Formula	Space group	Theory	Calculated band gap [eV]	expt.
SnO2	P3221, No. 154	revPBE	2.04	SnO2 (rutile, P42/mnm): band gap = 3.7 eV (0 K)